DFT results

compound, symmetry, system, theory, remark, result
clean (111)B surface of GaAs with 2×2 reconstruction, -, "reaction In(CH3)3(g) → In(CH3)2* + CH3* (dissociative adsorption) at two atoms of one trimer (bare As and bare As), 1.66 nm² cell", rev-vdW-DF2//r2SCAN+rVV10, r2SCAN+rVV10 missed its lab check on barriers; other bonds change too, reverse barrier 0.58 eV
ferroelectric strontium bismuth tantalum oxide, -, Cd-for-Bi substitution, DFT-r2SCAN, this charge state isn't settled, Bader charge of the Cd atom (defect charge +1) 1.38 e; Bader charge of the Cd atom (defect charge -1) 1.37 e
Ta_B defect in a freestanding h-BN monolayer, -, -, rev-vdW-DF2, depends on the cell's size; not checked against measurements, formation energy when neutral (from bcc Ta and α-B) 6.52 eV
the reaction Ir(acac)(CO)2* → Ir(acac)(CO)* + CO* on Al/Ir-terminated IrAl(110), -, acac: acetylacetonate, harmonic transition-state theory on RPBE//rev-vdW-DF2, -, "log10 of the forward rate constant in s⁻¹ (200 °C) 8.6; log10 of the forward rate constant in s⁻¹ (300 °C) 9.4; log10 of the forward rate constant in s⁻¹ (400 °C) 10.0; log10 of the backward rate constant in s⁻¹ (300 °C, per site at unit coverages) 9.8; log10 of the reaction probability per collision from the gas (300 °C) -1.8"
clean tungsten (110) surface, -, "tetrakis(dimethylamido)molybdenum adsorbed on a full inhibitor layer of acetic acid (bound by AcOH → C2H3O2* + ½ H2; 7.4 per nm²), 1.48 nm² cell", rev-vdW-DF2//r2SCAN+rVV10, not checked against measurements, molecular adsorption energy (negative if bound) -0.47 eV
single F-for-O substitution in an amorphous oxide with cation composition In:Ga:Zn = 5:1:3, -, "at an O site originally bonded to Zn at 1.99 Å, In at 2.05 Å, In at 2.09 Å, Fermi level at the conduction band minimum, against ½F2 and ½O2", HSE06 (relaxed in HSE06), a learned potential made the glass; not checked against measurements; one site in one model, formation energy (charge +1) -1.60 eV
glassy SiO2, -, "reaction Si-O + HBr → Si-Br + H-O of one molecule with one Si-O bond, at one 1.63 Å bond picked for a low transition state, with the attacked Si bonded to 4 O, and the leaving O to 2 Si at an angle of 122° to the bond", transition-state theory on r2SCAN+rVV10, "not checked against measurements; a learned potential made the glass; rough, as the saddle's unstable mode wasn't resolved; no tunnelling or back reaction", "log10 of the prefactor in s⁻¹ (including the zero-point term, 900 °C) 10.5"
Al/Ni-terminated NiAl(110) with one Ni atom 2.1 Å below the surface replaced by Zr, -, -, r2SCAN+rVV10 on rescaled rev-vdW-DF2 geometries, the same calculation in rev-vdW-DF2 missed its lab check on pure metals, "substitution energy (Zr taken from solid Zr, Ni returned to ferromagnetic solid Ni) 2.16 eV; segregation energy (from the like site 4.2 Å deep, negative if this site is favored) -0.64 eV"
gaseous MoCpCl(CO)3, -, name: tricarbonylchloro(cyclopentadienyl)molybdenum, binary-encounter-Bethe (BEB) theory on Hartree-Fock orbitals with an ωB97M-V threshold, not checked against measurements; Hartree-Fock's electronic state may differ from DFT's, peak total electron-impact ionization cross section 25.5 Å²; electron energy at the peak of the ionization cross section 80 eV
otherwise clean GaN(10-10) surface, -, "reaction OH* → O* + H* (decomposition of an adsorbed fragment; the group's H moves to a surface N atom that is three or more bonds from its site, and its O atom bonds to a surface Ga atom that is two bonds from its site) at two bonded surface atoms (Ga-OH and N-H), 1.32 nm² cell", r2SCAN+rVV10, -, length of the new H-N bond in the product 1.02 Å; length of the new O-Ga bond in the product 1.92 Å
clean Cu2O(111), -, "ordered monolayer of the carboxylic acid C3H6O2 (R-COOH → RCOO* + H*, R = ethyl, H* on a surface anion)", BEEF-vdW on rev-vdW-DF2 geometries, "this kind of calculation missed its lab check; a non-stoichiometric surface may be more stable; at one density or more, not every molecule is bonded to the surface; at one density or more, protons moved, so the layer isn't quite the equation's product; at one density or more, includes a rearrangement of the surface", packing density with the lowest energy per molecule (out of 3.23 and 4.84) 3.23 molecules/nm²
O2* → 2 O* on Co/Si-terminated CoSi2(110), -, -, harmonic transition-state theory on r2SCAN+rVV10//rev-vdW-DF2, the same calculation in rev-vdW-DF2 missed its lab check on barriers; it probably has a faster way to split, "log10 of the forward rate constant in s⁻¹ (200 °C) 12.3; log10 of the forward rate constant in s⁻¹ (300 °C) 12.5; log10 of the forward rate constant in s⁻¹ (400 °C) 12.6; log10 of the backward rate constant in s⁻¹ (300 °C, per site at unit coverages) -27.1; log10 of the reaction probability per collision from the gas (300 °C) 0.0"
NiSi2 (nickel disilicide), Fm-3m, Ir-for-Ni substitution, DFT-PBEsol, not checked against measurements, relaxation volume 5.7 Å³; slope of the formation energy with tensile biaxial strain in the (001) plane -32 meV/%; slope of the formation energy with tensile strain under uniaxial stress along [100] -9 meV/%
substitutional W on an Ga site near the amorphous HfO2/amorphous InGa3Zn2O8 interface, -, 4.0 Å into the amorphous InGa3Zn2O8 from interface 1, HISS, one site in one model; the glass itself may hold the carrier; includes a wider rearrangement of the stack; the same calculation in HSE06 missed its lab check, transition level above valence band of amorphous InGa3Zn2O8 (+3/+2) 3.31 eV
"loss of one Br atom from adsorbed CH3Br to the surface, forming CH3* and Br*, on Si-terminated TiSi2 (C54) (111)", -, -, r2SCAN+rVV10//rev-vdW-DF2, the same calculation in rev-vdW-DF2 missed its lab check, activation barrier from the adsorbed reactant 0.90 eV; energy of the transition state relative to the gas-phase reactant 0.48 eV
sapphire (aluminum(III) oxide), -, "Ni in an interstitial position, charge 0, atom: Al with 5 O at 1.77 to 2.05 Å and 1 Ni at 2.15 Å, 2.2 Å from the defect", PBEsol ΔSCF on r2SCAN geometries, "such values missed their lab check, which had only other elements", core-level Al 2p binding-energy shift (relative to the perfect crystal) -0.48 eV
the gas-phase reaction Pt(CO)3(PMe3) → Pt(CO)3 + PMe3, -, -, ωB97M(2)//PBE0-D3(BJ), not checked against measurements, bond dissociation enthalpy at 298 K 120.7 kJ/mol
HfO2/InP(001) stack (In-terminated substrate), -, Hf atom (bonded to 6 O at 1.99 to 2.17 Å; 5.8 Å into the amorphous HfO2 from the interface) in a stack, DFT-HSE06, one small model of the interface, intrinsic-atomic-orbital (IAO) charge of Hf (ground state) 1.50 e
Σ19 (331)[1-10] symmetric tilt grain boundary in rock-salt ZrN, -, -, DFT-r2SCAN, -, shortest N-N distance 3.03 Å; shortest N-Zr distance 2.13 Å; shortest Zr-Zr distance 2.96 Å
amorphous hydrogenated silicon nitride (SiN:H) with 20 atomic percent hydrogen (simulation cell Si44N62H26), -, "reaction Si-H + CH3OH → Si-OCH3 + H2 of one molecule with one Si-H bond, at one 1.47 Å bond picked for a low transition state, with the attacked Si bonded to 1 H and 3 N, and the leaving H to 1 Si", transition-state theory on r2SCAN+rVV10, not checked against measurements; the glass is a bond-switching model; no tunnelling or back reaction, "log10 of the prefactor in s⁻¹ (including the zero-point term, 900 °C) 12.6"
ZrO2, Pca21, C on Zr's site, DD-RSH-CAM, a further charge may be stable, lowest stable charge -2 e
a-Si3N4 surface bearing 4.3 NH2 groups and 4.3 NH groups per nm², -, "reaction N-H* + Ru(EtCp)(dmpd) → N-Ru(EtCp)* + Hdmpd (Ru(EtCp)(dmpd) = (2,4-dimethylpentadienyl)(ethylcyclopentadienyl)ruthenium), 1.16 nm² cell, gas at 10 Pa", transition-state theory on HSE06-D3(BJ)//r2SCAN+rVV10, "r2SCAN+rVV10 missed its lab check on sticking probabilities; crowded by its periodic images; its edge-sharing tetrahedra may be unusually reactive; one patch of a glass that a learned potential made; the product can fall back, so it assumes a further step that takes 1 s; the saddle may be that of another motion; the slab has a lower form", "log10 of the net rate per site in s⁻¹, ignoring competing reactions (150 °C) -12.2; log10 of the net rate per site in s⁻¹, ignoring competing reactions (250 °C) -9.1; log10 of the net rate per site in s⁻¹, ignoring competing reactions (350 °C) -6.9; log10 of the net rate per site in s⁻¹, ignoring competing reactions (450 °C) -5.2"
C6F6⁺ → C6F5⁺ + F (gas phase), -, parent molecule: hexafluorobenzene, ωB97M-V//ωB97X-D3(BJ), not checked against measurements; a ground state's spin is unsure; spin-contaminated, dissociation energy at 0 K 5.26 eV
"dissociative electron ionisation of isolated Ag(CO) (products: Ag, CO⁺, 2 e⁻)", -, -, r2SCAN-D4//ωB97X-D3(BJ), not checked against measurements, thermochemical threshold energy at 0 K 14.02 eV
gaseous TaCl3(NH2), -, name: amidotrichlorotantalum, r2SCAN-D4//ωB97X-D3(BJ), not checked against measurements, vertical ionization energy 6.97 eV; adiabatic ionization energy 6.57 eV; vertical electron affinity 0.63 eV; adiabatic electron affinity 1.28 eV; anion vertical detachment energy 2.06 eV
"dissociative electron ionisation of isolated BH(NH2)2 (products: BH(NH2), NH2⁺, 2 e⁻)", -, -, ωB97M-V//ωB97X-D3(BJ), not checked against measurements, thermochemical threshold energy at 0 K 16.69 eV
a-InGaZnO (In:Ga:Zn = 3:2:1), -, "O atom (bonded to 1 In, 1 Ga and 1 Zn; 2.40 Å from the defect) at interstitial H (charge +1; as a hydroxyl; nearest metals Ga at 2.4 Å, Zn at 2.5 Å, Ga at 3.1 Å, In at 3.2 Å and Zn at 3.7 Å)", HSE06 on r2SCAN geometries, such values missed their lab check; a learned potential made the glass, quadrupole coupling C_Q of ¹⁷O 3.31 MHz
surface reaction cyclo[C(CH2CH3)(SiI3)CHCHCHCH](ads) → cyclo[C(CH2CH3)(SiI2)CHCHCHCH](ads) + I(ads) on NiSi(111) with mixed Ni/Si termination, -, -, r2SCAN+rVV10//rev-vdW-DF2, "the same calculation in rev-vdW-DF2 missed its lab check; the barrier may be too low, as DFT didn't follow the whole path", activation barrier from the adsorbed reactant 0.73 eV; energy of the transition state relative to the gas-phase reactant -1.42 eV
pre-reaction complex of the gas-phase reaction Al(CH3)3 + SiF(OSiH3)3 → Al(CH3)2F + Si(CH3)(OSiH3)3, -, singlet; second reactant: a molecular model of a fluoride; surface modeled: silica, PBE0-D3(BJ)//ωB97X-D3(BJ), not checked against measurements, enthalpy at 298 K relative to the separated reactants -50.8 kJ/mol
gaseous VBr, -, name: vanadium monobromide, B2GP-PLYP-D3(BJ)//ωB97X-D3(BJ), not checked against measurements; a ground state's spin is unsure, adiabatic electron affinity 1.19 eV; anion vertical detachment energy 1.25 eV
non-crystalline InGaZnO4, -, "In atom (bonded to 5 O at 2.02 to 2.29 Å), defect-free, quenched sample 2", HSE06 on r2SCAN geometries, "such values missed their lab check, which had only other elements; a learned potential made the glass", quadrupole coupling C_Q of ¹¹⁵In 185 MHz
"Cl adsorbed on clean Ag(100), coverage 0.8 nm⁻²", -, "removal of one surface atom as AgCl(g), 1.33 nm² cell", r2SCAN+rVV10, not checked against measurements; an upper bound, "removal energy (at the easiest site found, with any ligands taken from the surface) 3.87 eV"